Calculated properties

PBE0-D3(BJ) on r²SCAN+rVV10 geometries predicts that the reaction In-O + NH3 → In-NH2 + H-O of one molecule with one In-O bond in vitreous In2O3 (for one 2.15 Å In–O linkage taken as typical, its attacked In having 5 bonds to O and its outgoing O bridging 4 In at 99°, 102° and 107° to the linkage) (remark: a learned potential made the glass; the attacked bond doesn't fully break) has a calculated transition-state band gap at Γ of 2.45 eV and a calculated product-state energy gap of the cell at the Gamma point of 2.82 eV.
PBE0-D3(BJ) on r²SCAN+rVV10 geometries predicts that the reaction Ga-O + H2 → Ga-H + H-O of one molecule with one Ga-O bond in amorphous Ga2O3 (at one 1.87 Å bond picked as typical, with the attacked Ga bonded to 4 O, and the leaving O to 3 Ga at angles of 111° and 121° to the bond) (remark: a learned potential made the glass; reducing the cations instead may be far more favourable) has a calculated transition-state band gap at Γ of 4.07 eV and a calculated product-state energy gap of the cell at the Gamma point of 4.12 eV.